Computed values

## low-density amorphous InGaZnO4 (4.75 g/cm³), O atom (bonded to 3 In; 3.75 Å from the defect) at interstitial H (charge -1; as a hydroxyl; nearest metals Zn at 2.4 Å, In at 2.7 Å, In at 2.8 Å, Zn at 2.9 Å and In at 2.9 Å)
LAK on r2SCAN geometries results
remark: such values missed their lab check; a learned potential made the glass; metals trap two of the electrons, and in HSE06 such forms are almost never as stable as charge +1; includes a lasting rearrangement of the glass
¹⁷O C_Q: 4.54 MHz

## bond cleavage in SiCl3CH3* to yield CH3* and SiCl3* on the Si-terminated HfSi(210) slab (bulk cell with b < c < a)
harmonic transition-state theory on optB88-vdW//rev-vdW-DF2 results
remark: the same calculation in rev-vdW-DF2 missed its lab check on barriers; only an estimate, as no saddle converged
lg(k_fwd/s⁻¹) at 200 °C: 2.3
lg(k_fwd/s⁻¹) at 300 °C: 3.9
lg(k_fwd/s⁻¹) at 400 °C: 5.0
log10(k_rev/s⁻¹) at 300 °C, per site at unit coverages: -1.0
log10 of the reactive sticking coefficient at 300 °C: -5.8

## tetragonal (P42/nmc) Hf0.5Zr0.5O2 with Mg on 3.12% of the cation sites and compensating vacancies on 1.56% of the O sites, clamped to the polar phase's (001) plane at +1% biaxial strain, in its own lowest orientation, one quasi-random Zr16Hf15MgO63 cell
r2SCAN+rVV10 results
remark: the tetragonal cell is distorted, and is tetragonal only on average
density: 7.891 g/cm3
effective frequency of the polar phonons: 214 1/cm

## Si0.5Ge0.5(100)-(2×1) with the dangling bond of every dimer atom saturated by one H, O atom (in ClMoO2; bonded to Mo; one of 2 alike) of the adsorbed product of the step Si-H* + MoO2Cl2 → Si-MoO2Cl* + HCl, areal coverage of 0.82 per square nanometer
r2SCAN+rVV10 results
remark: one random arrangement of the alloy; the product may have lower forms
O–Mo bond length: 1.69 Å
z − z(top heavy atom of the adsorbate-free surface): 1.7 Å

## alpha-quartz O2Si (#154), point defect P(O), charge 0, spin 1/2, about C1 symmetry, nucleus: Si with 3 O at 1.61 to 1.62 Å and 1 P at 2.17 Å, 2.17 Å from the atom with the most spin, mean of 2 alike
DFT-HSE06 results
remark: the isotropic part lacks core polarization
²⁹Si principal hyperfine coupling constant (smallest in magnitude): 30.0 MHz
intermediate-magnitude principal value of the ²⁹Si hyperfine tensor: 32.3 MHz
largest-magnitude principal value of the ²⁹Si hyperfine tensor: 34.1 MHz

## O vacancy in a TiN(001)/amorphous ZrO2/TiN(001) stack, N = 8.6×10¹³ cm⁻², a-ZrO2 site coordinated to 4 Zr, 9.4 Å from the electrode's outermost plane at interface 2
DFT-r2SCAN results
remark: one site in one model; includes a wider rearrangement of the stack; not checked against measurements
E_form (E_F = electrode Fermi level, μ referenced to molecular O2): 5.84 eV
scavenging energy for moving this site's O to an interstitial site inside the electrode (negative = favourable): 7.46 eV
scavenging energy for moving this site's O into an existing N vacancy in the electrode (negative = favourable): 1.22 eV
segregation energy of this site's O to the nearer interface (negative = segregation favored): 1.07 eV

## the gas-phase reaction TaCl5(NCMe) → TaCl5 + MeCN, NCMe: acetonitrile
a collision-limit estimate on PBE0-D3(BJ) results
remark: not checked against measurements
common logarithm of an upper bound on the high-pressure-limit rate constant in s⁻¹ at 200 °C: 9.3
common logarithm of an upper bound on the high-pressure-limit rate constant in s⁻¹ at 300 °C: 10.8
common logarithm of an upper bound on the high-pressure-limit rate constant in s⁻¹ at 400 °C: 11.9

## a-HfO2 (6.7 OH/nm²), reaction O-H* + Ti(NMe2)4 → O-Ti(NMe2)3* + HNMe2 (Ti(NMe2)4 = tetrakis(dimethylamido)titanium), 1.19 nm² supercell
HSE06-D3(BJ)//r2SCAN+rVV10 results
remark: r2SCAN+rVV10 missed its lab check on barriers; one patch of a glass that a learned potential made; other bonds change too
ΔE_TS (vs. separated reactants): -1.53 eV

## ZnO:Cd (25 cat%), layered hexagonal structure with the layers fixed flat, fully relaxed Zn36Cd12O48 supercell, one special quasi-random structure
DFT-r2SCAN results
remark: not checked against measurements
relative energy with respect to the wurtzite phase: 105.1 meV per formula unit

## single Mo atom on suspended pristine graphene, 4% biaxial tension applied, where the atom settles on the sheet
r2SCAN+rVV10 results
Bader charge on the Mo atom: 0.34 e
shortest Mo–C distance d_min: 2.39 Å

## 4H-CSi (#186), point defect Co(Si), hexagonal Si site, spin moment 0 μB in charge state +1 and 1 μB in charge state 0
HISS + one-dimensional multiphonon theory with HSE06 coupling results
remark: other routes probably dominate; such values missed their lab check badly, and real capture can be far faster
σ_p(T = 300 K) for direct multiphonon capture of a hole at a defect of charge 0: 3.2e-20 cm²

## perovskite BaZrO3, (001) film at +1% biaxial strain, space group Fmmm, pseudocubic axes a ≤ b, single domain at 0 K and fixed strain
r2SCAN+rVV10 with PBEsol's Born charges and ε∞ results
remark: not checked against measurements; its symmetry isn't settled
out-of-plane dielectric constant between fields of ±1 MV/cm: 42.7
out-of-plane induced polarization at 1 MV/cm: 3.69 μC/cm²
stored energy density at an out-of-plane field of 1 MV/cm: 1.84 J/cm³

## CaZrO3 perovskite, epitaxial (110) film, in-plane biaxial strain of -2%, orthorhombic Pnma, pseudocubic a ≤ b, monodomain, 0 K, strain held fixed
r2SCAN+rVV10 with PBEsol's Born charges and ε∞ results
remark: not checked against measurements
smallest eigenvalue of the static dielectric tensor: 28.0
intermediate principal static dielectric constant: 29.3
largest principal component of the total (electronic + ionic) static dielectric tensor: 35.1

## clean Ru(0001), ordered monolayer of the thiol C7H8S (R-SH → RS* + ½ H2, R = benzyl), coverage 4.54 molecules nm⁻², 2 per surface cell
r2SCAN+rVV10 on rev-vdW-DF2 geometries results
remark: this kind of calculation missed its lab check; such changes were mostly too negative
overlayer-induced change in work function ΔW: -1.78 eV

## otherwise Br-covered Si(001)-2×1, reaction PH3(g) → PH2* + H* (dissociative adsorption) at the two atoms of one dimer (bare Si and bare Si), 2.36 nm² cell
transition-state theory on RPBE//r2SCAN+rVV10 results
remark: r2SCAN+rVV10 missed its lab check on barriers
log10 of the reaction rate per free site in s⁻¹ from the gas at 1 Torr and 600 °C: 2.4
log10 of the reaction rate per free site in s⁻¹ from the gas at 1 Torr and 800 °C: 2.4
log10 of the reaction rate per free site in s⁻¹ from the gas at 1 Torr and 1000 °C: 2.4
log10(k/s⁻¹) from the adsorbed state at 400 °C: 8.5
log10(k/s⁻¹) from the adsorbed state at 600 °C: 9.5
log10(k/s⁻¹) from the adsorbed state at 800 °C: 10.1

## CHNH2(ads) → CNH2(ads) + H(ads) on TiSi(210) (Si termination, b < c < a setting)
rev-vdW-DF2 results
remark: this method missed its lab check
activation energy (E_a) relative to the adsorbed reactant state: 0.94 eV

## fragmentation of surface-bound OH into adsorbed H and O atoms on the Ni-terminated (100) facet of δ-Ni2Si (Miller indices for b < a < c)
harmonic transition-state theory on r2SCAN+rVV10//rev-vdW-DF2 results
remark: the same calculation in rev-vdW-DF2 missed its lab check on barriers
lg(k_fwd/s⁻¹) at 200 °C: 1.4
lg(k_fwd/s⁻¹) at 300 °C: 3.4
lg(k_fwd/s⁻¹) at 400 °C: 4.9
log10(k_rev/s⁻¹) at 300 °C, per site at unit coverages: 3.3

## anatase TiO2:In,Li (2 In replacing Ti, 2 interstitial Li, 8-formula-unit cell), lowest-energy config. found, stress = 0, SG P1, ideal anatase axes, a ≤ b, single domain, const. strain, T = 0 K
r2SCAN+rVV10 with PBEsol's Born charges and ε∞ results
remark: this method missed its lab check
secant permittivity along a between ±1 MV/cm: 36.6
induced polarization along the a axis at 1 MV/cm for the stiffer field polarity: 3.13 μC/cm²
stored energy density at 1 MV/cm along a (stiffer field polarity): 1.56 J/cm³
dielectric polarisation induced along a by a 1 MV cm⁻¹ field in the higher-permittivity sense: 3.18 μC/cm²
energy storage density (ESD) at 1 MV/cm in the softer of the ±a directions: 1.58 J/cm³

## clean Ge(111)-2×2 with adatoms, reaction SiH2Cl2(g) → SiHCl2* + H* (dissociative adsorption; SiHCl2 goes to the Ge rest atom and H to the Ge adatom) at an adatom and the nearest rest atom (bare Ge and bare Ge), 1.66 nm² cell
RPBE//r2SCAN+rVV10 results
remark: not checked against measurements
adsorption energy of the reactant before it reacts (negative values mean binding): 0.19 eV
reaction energy from separated reactants to product: 0.69 eV
best-site reaction energy, separated reactants to product (best of the sites found): -0.32 eV

## gas-phase DEA channel GeH3(CH=CH2) + e⁻ → C2H3⁻ + GeH3
CCSD(T)//ωB97X-D3(BJ) results
remark: not checked against measurements
thermochemical threshold E_th(0 K): 2.99 eV

## lone tantalum adatom on suspended monolayer 1H-WSe2 with one W and three of its coordinating Se atoms missing, cut from the upper surface
HSE06+rVV10 on r2SCAN+rVV10 geometries results
remark: not checked against measurements; leaving the opening costs more
crossing barrier from the upper face to the lower face, with the landed adatom as initial state: 0.12 eV
through-layer migration barrier for an atom landing on the lower face, relative to its landing site: 0.53 eV

## vacancy-containing Hf0.5Zr0.5O2, antipolar o-phase (Pbca), 3.12% of O lattice sites unoccupied without compensation, fully relaxed Hf16Zr16O62 supercell, one special quasi-random structure
r2SCAN+rVV10 results
average volume per cation: 33.13 Å3

## the gas-phase dissociative ionization e⁻ + 1-C6H12 → nPr + allyl⁺ + 2 e⁻, parent molecule: 1-hexene, allyl: allyl radical
PBE0-D3(BJ)//ωB97X-D3(BJ) results
thermochemical threshold E_th(0 K): 11.15 eV

## polar orthorhombic (Pca21) HfO2 with Al on 12.5% of the cation sites and compensating vacancies on 3.12% of the O sites, with the dopants filling adjacent cation planes in turn, normal to the polar phase's b axis, stress-free, Hf28Al4O62 cell
r2SCAN+rVV10 results
density: 9.724 g/cm3
effective frequency of the polar phonons: 298 1/cm